[revPBE] CuAu-ordered Ga2AsP: shear modulus (Hill average) = 43.50 GPa, Young's modulus (Hill average) = 107.2 GPa, Poisson's ratio (Hill average) = 0.232, longitudinal speed of sound in a polycrystal = 5.307 km/s, transverse speed of sound in a polycrystal = 3.135 km/s, elastic Debye temperature = 363.6 K
[optB88-vdW] cubic Al3InN4 (P-43m, cubic): shear modulus (Hill average) = 96.23 GPa, Young's modulus (Hill average) = 242.2 GPa, energy of mixing from AlN and InN in the F-43m structure = 60.11 meV/atom, Poisson's ratio (Hill average) = 0.259, Vickers hardness (empirical estimate) = 14.53 GPa, longitudinal speed of sound in a polycrystal = 8.216 km/s
[PET-MAD-S 1.6+D3(BJ) (machine-learned potential)] monoclinic Al4N3F3 (C2, monoclinic): shear modulus (Hill average) = 92.44 GPa, Young's modulus (Hill average) = 229.1 GPa, Poisson's ratio (Hill average) = 0.239, longitudinal speed of sound in a polycrystal = 8.675 km/s, transverse speed of sound in a polycrystal = 5.078 km/s, elastic Debye temperature = 789.1 K
[SevenNet-0 (machine-learned potential)] rhombohedral B8N4AsP3 (R3m, rhombohedral): shear modulus (Hill average) = 79.79 GPa, Young's modulus (Hill average) = 216.5 GPa, elastic constant C11 = 417.6 GPa, elastic constant C12 = 331.3 GPa, elastic constant C13 = 87.35 GPa, elastic constant C33 = 453.3 GPa
[MACE-MPA-0 (machine-learned potential)] Al4PAsSb2 (R3m): shear modulus (Hill average) = 28.41 GPa, Young's modulus (Hill average) = 74.51 GPa, elastic constant C11 = 107.2 GPa, elastic constant C12 = 44.65 GPa, elastic constant C13 = 41.96 GPa, elastic constant C33 = 120.9 GPa
[DFT (PBE)] hexagonal HfZrN2 (P-6m2, hexagonal): shear modulus (Hill average) = 150.9 GPa, Young's modulus (Hill average) = 378.1 GPa, elastic constant C11 = 495.8 GPa, elastic constant C12 = 144.6 GPa, elastic constant C13 = 121.1 GPa, elastic constant C33 = 529.0 GPa
[PET-OMat-S (machine-learned potential)] monoclinic Pt3NiSi4 (Cm, monoclinic): shear modulus (Hill average) = 65.14 GPa, Young's modulus (Hill average) = 173.3 GPa, Poisson's ratio (Hill average) = 0.331, longitudinal speed of sound in a polycrystal = 4.881 km/s, transverse speed of sound in a polycrystal = 2.456 km/s, elastic Debye temperature = 336.0 K
[SevenNet-l3i5 (machine-learned potential)] monoclinic W2MoCrN4 (Cm, monoclinic): shear modulus (Hill average) = 121.8 GPa, Young's modulus (Hill average) = 324.4 GPa
[MACE-MPA-0 (machine-learned potential)] tetragonal Fe2CoAl (P4/mmm, tetragonal) (remark: doubtful: it relaxed to a cell whose proportions differ from the given one's by over 8%): shear modulus (Hill average) = 67.59 GPa, Young's modulus (Hill average) = 176.2 GPa, elastic constant C11 = 208.5 GPa, elastic constant C12 = 134.1 GPa, elastic constant C13 = 136.6 GPa, elastic constant C33 = 148.3 GPa
[PET-MAD-S 1.6 (machine-learned potential)] cubic Ge4TeS3 (Pm-3m, cubic): shear modulus (Hill average) = 33.48 GPa, Young's modulus (Hill average) = 84.63 GPa, highest zone-centre vibration of the computed cell = 142.8 cm⁻¹, Poisson's ratio (Hill average) = 0.264, longitudinal speed of sound in a polycrystal = 4.626 km/s, transverse speed of sound in a polycrystal = 2.620 km/s
[DFT (PBEsol)] monoclinic Mg3ZnSi4O12 (C2, monoclinic): shear modulus (Hill average) = 55.86 GPa, Young's modulus (Hill average) = 141.7 GPa, highest zone-centre vibration of the computed cell = 1038 cm⁻¹, Poisson's ratio (Hill average) = 0.269, longitudinal speed of sound in a polycrystal = 7.250 km/s, transverse speed of sound in a polycrystal = 4.078 km/s
[r2SCAN meta-GGA] cubic CrReO4 (P-43m, cubic): shear modulus (Hill average) = 15.04 GPa, Young's modulus (Hill average) = 42.68 GPa, elastic constant C11 = 103.6 GPa, elastic constant C12 = 79.87 GPa, elastic constant C44 = 17.60 GPa, Poisson's ratio (Hill average) = 0.419
[PET-OMat-S (machine-learned potential)] trigonal Na3As2PH18 (P-3m1, trigonal): shear modulus (Hill average) = 7.17 GPa, Young's modulus (Hill average) = 19.14 GPa, highest zone-centre vibration of the computed cell = 1964 cm⁻¹, energy of mixing from NaPH6 and NaAsH6 in the R-3m structure = -1.361 meV/atom
[MACE-MPA-0 (machine-learned potential)] orthorhombic Sc3Al2N5 (Immm, orthorhombic): shear modulus (Hill average) = 143.3 GPa, Young's modulus (Hill average) = 352.8 GPa, highest zone-centre vibration of the computed cell = 689.1 cm⁻¹
[PBE+D3] CdHgI4 (P-4m2): shear modulus (Hill average) = 5.33 GPa, Young's modulus (Hill average) = 14.17 GPa, elastic constant C11 = 31.57 GPa, elastic constant C12 = 3.64 GPa
[MACE-MPA-0+D3(BJ) (machine-learned potential)] monoclinic Mg2Zn3Cd3O8 (Pm, monoclinic): shear modulus (Hill average) = 28.77 GPa, Young's modulus (Hill average) = 79.45 GPa, highest zone-centre vibration of the computed cell = 551.6 cm⁻¹, energy of mixing from MgZn3O4 and MgCd3O4 in the Pm structure = 14.07 meV/atom, Poisson's ratio (Hill average) = 0.381, longitudinal speed of sound in a polycrystal = 5.253 km/s
[DFT (PBEsol)] NaLiY2S4 (C2/m): shear modulus (Hill average) = 32.38 GPa, Young's modulus (Hill average) = 79.97 GPa, Poisson's ratio (Hill average) = 0.235
[MACE-MPA-0 (machine-learned potential)] rhombohedral HgZrS3 (R-3c, rhombohedral): shear modulus (Hill average) = 24.90 GPa, Young's modulus (Hill average) = 67.12 GPa, elastic constant C11 = 121.6 GPa, elastic constant C12 = 64.04 GPa, elastic constant C13 = 54.82 GPa, elastic constant C33 = 85.21 GPa
[PET-MAD-S 1.6 (machine-learned potential)] GeSi4C (P3m1): shear modulus (Hill average) = 61.70 GPa, Young's modulus (Hill average) = 153.0 GPa, elastic constant C11 = 171.4 GPa, elastic constant C12 = 50.22 GPa, elastic constant C13 = 53.57 GPa, elastic constant C33 = 234.9 GPa
[SevenNet-0 (machine-learned potential)] rhombohedral Ag2Al5 (R-3m, rhombohedral): shear modulus (Hill average) = 21.18 GPa, Young's modulus (Hill average) = 58.73 GPa, elastic constant C11 = 109.1 GPa, elastic constant C12 = 68.39 GPa, elastic constant C13 = 74.08 GPa, elastic constant C33 = 126.4 GPa
[AM05] In4GaPAs4 (I-4m2) (remark: doubtful): shear modulus (Hill average) = 29.25 GPa, Young's modulus (Hill average) = 75.14 GPa, elastic constant C11 = 101.2 GPa, elastic constant C12 = 27.93 GPa, elastic constant C13 = 44.64 GPa, elastic constant C33 = 86.60 GPa
[CHGNet 0.3.0 (machine-learned potential)] cubic MoW3O12 (Im-3m, cubic): shear modulus (Hill average) = 92.78 GPa, Young's modulus (Hill average) = 239.2 GPa, highest zone-centre vibration of the computed cell = 984.0 cm⁻¹, Poisson's ratio (Hill average) = 0.289, longitudinal speed of sound in a polycrystal = 7.183 km/s, transverse speed of sound in a polycrystal = 3.913 km/s
[PET-OMat-S (machine-learned potential)] trigonal NbSiC2 (P3m1, trigonal): shear modulus (Hill average) = 58.47 GPa, Young's modulus (Hill average) = 158.8 GPa, elastic constant C11 = 317.8 GPa, elastic constant C12 = 100.4 GPa, elastic constant C13 = 116.0 GPa, elastic constant C33 = 383.6 GPa
[MACE-MPA-0 (machine-learned potential)] tetragonal IrCuAl4 (I422, tetragonal): shear modulus (Hill average) = 55.51 GPa, Young's modulus (Hill average) = 148.5 GPa, elastic constant C11 = 217.0 GPa, elastic constant C12 = 157.2 GPa, elastic constant C13 = 93.15 GPa, elastic constant C33 = 253.4 GPa